Calculated properties

Ti12Sn3Bi in Pmmm was studied in r²SCAN, where its bare plasma frequency ωpl equals 2.50 eV, its Fermi-surface rms average of vF equals 2.36 ×10⁵ m/s, its ρ0λ product equals 21.1 ×10⁻¹⁶ Ω m², its minimum plasma energy ħω_p equals 2.42 eV, its max. plasma freq. equals 2.56 eV and its ρλ along the most favorable axis equals 19.6 ×10⁻¹⁶ Ω m². Within r²SCAN, SrAg2GaGe in Imm2 is found to have an EFG tensor eigenvalue Vzz for Sr of 2.40 ×10²¹ V/m², an asymmetry parameter of the electric field gradient at Sr of 0.86, a magnitude of CQ(Sr) of 17.7 MHz, a frequency of the uppermost Sr NQR line of 2.77 MHz, an EFG tensor eigenvalue Vzz for Ga of -3.16 ×10²¹ V/m² and an asymmetry parameter of the electric field gradient at Ga of 0.79. Within r²SCAN, rhombohedral rubidium thallium rhodium fluoride (RbTl2Rh3F12) in #166 is found to have an effective mass of holes in the a–b plane of 5.3 mₑ. Within r²SCAN+rVV10, triclinic C14H11N2O11Tb in #2 is found to have a me* (21° from c*) of 3.2 mₑ, an effective electron mass along a direction 26° from [010] of 7.4 mₑ and a me* at 15° from the (100) plane normal of 13 mₑ. Within r²SCAN, tetragonal Cm2GeMoO8 in #82 is found to have an EFG tensor eigenvalue Vzz for Ge of 2.71 ×10²¹ V/m², an asymmetry parameter of the electric field gradient at Ge of 0.00, a magnitude of CQ(Ge) of 12.8 MHz, a frequency of the uppermost Ge NQR line of 2.14 MHz, an EFG tensor eigenvalue Vzz for Mo of 10.9 ×10²¹ V/m² and an asymmetry parameter of the electric field gradient at Mo of 0.00. rhombohedral W-Cr-Rh compound WCr2Rh9 in #160 was studied in r²SCAN, where its net magnetization equals 0.032 T and its spin polarisation at the Fermi level equals 6 %. monoclinic silver nickel cobalt fluoride (AgNiCoF6) in #15 was studied in r²SCAN+U, where its mean Ni spin moment together with the spin it induces in its surroundings equals 2 μB and its mean Co spin moment together with the spin it induces in its surroundings equals 4 μB. Within r²SCAN, Na4Y3BiO8 in R-3m is found to have an energy above the convex hull of 29 meV/atom, a cohesive energy of the solid of 5.24 eV/atom, a density of 5.13 g/cm^3 and a DFT+SOC formation energy of -2.601 eV/atom. Within r²SCAN, hexagonal U-Ir-Al compound UIrAl in #189 is found to have a B0 of 146 GPa. Within r²SCAN, triclinic potassium tetrasilicate in #2 is found to have an E_f of -2.9 eV/atom. Measurements on it find a formation enthalpy of -4315.8 kJ/mol (triclinic, 298 K). Within r²SCAN+rVV10, Na3Ce2AcTe6 in C2/m is found to have a mean Bader charge on sodium atoms of 0.86 e, a mean Bader charge on cerium atoms of 1.72 e, a mean Bader charge on actinium atoms of 1.90 e and a mean Bader charge on tellurium atoms of -1.32 e. Mg4Sn3 in Immm was studied in r²SCAN, where its second-order elastic constant C44 equals 6.5 GPa, its second-order elastic constant C55 equals 3.9 GPa and its second-order elastic constant C66 equals 14.5 GPa. Y2Ga3Si in Pmm2 was studied in r²SCAN, where its real relative permittivity (n² − k²) at 633 nm equals 4.4 and its imaginary part of the dielectric function at 633 nm equals 34. Within r²SCAN, trigonal yttrium actinium uranium oxide (YAcUO6) in #163 is found to have a computed minimum direct band gap of 2.44 eV and a computed SOC-corrected band gap of 2.19 eV. Within r²SCAN, tetragonal lanthanum nickel indium arsenide (La2Ni4InAs3) in #115 is found to have an EFG tensor eigenvalue Vzz for La of -6.23 ×10²¹ V/m², an asymmetry parameter of the electric field gradient at La of 0.72, a magnitude of CQ(La) of 31.0 MHz, a frequency of the uppermost La NQR line of 6.28 MHz, an EFG tensor eigenvalue Vzz for In of -16.9 ×10²¹ V/m² and an asymmetry parameter of the electric field gradient at In of 0.00. Within r²SCAN, monoclinic sodium calcium rhenium oxide (Na2Ca2ReO6) in #12 is found to have a computed band-gap energy of 0.3 eV. tetragonal Ca-Au-Zn-Al compound Ca2Au3ZnAl4 in #115 was studied in r²SCAN, where its resistivity × MFP, worst axis equals 20.0 ×10⁻¹⁶ Ω m². triclinic C14H28MnN2O12S2 in #2 was studied in HSE, where its computed minimum direct band gap equals 5.03 eV. hexagonal Y-Mg-Ir-Al compound Y3Mg3Ir2Al in #189 was studied in r²SCAN, where its atomic volume equals 21 Å^3/atom. monoclinic Ba2HOI in #12 was studied in r²SCAN+rVV10, where its electron effective mass in a direction tilted 5 degrees from the c axis equals 0.57 mₑ, its electron effective mass me* along the b direction equals 2.1 mₑ and its me* at 5° from the (100) plane normal equals 2.5 mₑ. monoclinic C34H20 in #5 was studied in HSE, where its computed minimum direct band gap equals 2.89 eV and its computed SOC-corrected band gap equals 2.89 eV. Ir3S8 in R-3 was studied in r²SCAN, where its shear elastic modulus equals 89.2 GPa, its Young's modulus equals 216 GPa, its negative ratio of transverse to axial strain equals 0.21, its density equals 7.53 g/cm^3, its inverse volume compressibility equals 124 GPa and its universal anisotropy index A^U equals 0.34. tetragonal lutetium manganese fluoride (LuMnF6) in #139 was studied in r²SCAN+U shifted to the HSE06 gap, where its optical absorption edge at 1 μm⁻¹ (direct transitions only) equals 3.44 eV, its computed optical absorption onset relative to Eg equals 0.22 eV, its optical absorption edge at 10 μm⁻¹ (direct transitions only) equals 5.17 eV, its direct contribution to the absorption coefficient at 589 nm equals 0.00 per μm and its photovoltaic efficiency limit of a 0.5 μm film from direct optical transitions equals 1.4 %. Within r²SCAN+U, triclinic MgCo5(P2O7)4 in #2 is found to have a computed minimum direct band gap of 0.49 eV. Within r²SCAN+rVV10, KBaNbSe4 in P21/m is found to have a barycentre of the filled part of the Se 4p band referenced to the valence band edge Ev of -1.61 eV. orthorhombic Sr-Zn-In compound Sr4Zn3In in #25 was studied in r²SCAN, where its Sr 4d projected DOS at the Fermi level (states/eV per Sr atom) equals 0.90, its Zn 3d projected DOS at the Fermi level (states/eV per Zn atom) equals 0.006, its In 5s projected DOS at the Fermi level (states/eV per In atom) equals 0.024 and its In 5p projected DOS at the Fermi level (states/eV per In atom) equals 0.98. Within r²SCAN, monoclinic bismuth sulfate in #15 is found to have an O 2p electron count per atom (filled states) of 4.9 and a barycentre of the filled part of the O 2p band referenced to the valence band edge Ev of -2.89 eV. Within r²SCAN, monoclinic Ba-Au-Ga compound Ba2AuGa2 in #15 is found to have a real relative permittivity (n² − k²) at 633 nm of 0.00 and an imaginary part of the dielectric function at 633 nm of 16. Sc5ZrAl6 in Immm was studied in r²SCAN, where its intensity reflection coefficient at 450 nm equals 56 %, its intensity reflection coefficient at 550 nm equals 60 %, its intensity reflection coefficient at 633 nm equals 60 % and its intensity reflection coefficient at 650 nm equals 60 %. hexagonal Mg14SiSb in #187 was studied in r²SCAN, where its B0 equals 44 GPa. CaGeSe2 in P21/m was studied in r²SCAN+rVV10, where its mean Bader charge on calcium atoms equals 1.48 e, its mean Bader charge on germanium atoms equals 0.73 e and its mean Bader charge on selenium atoms equals -1.11 e. Within r²SCAN, triclinic strontium copper chromium oxide (SrCuCr2O8) in #2 is found to have a hole effective mass mh* at 10° from the (100) normal of 1.9 mₑ and an effective mass of holes at 10° to the b-axis of 10 mₑ.